Simulation summary

Calculations on monoclinic Cr₄Mo₃ (C2/m) (biaxially strained by +2.25% in the (001) plane) with r²SCAN yield a maximum first-shell Mo–neighbour separation r_max of 3.060 Å and a strain along the (001) plane normal of -1.800 %.
With r²SCAN0, we obtain for monoclinic SrTaBr₇ (P2₁/m) (remark: doubtful: the cells may differ in a second way, such as a distortion that only some of them made, so their differences needn't come from the stated change) a calculated band gap Eg of 3.1 eV.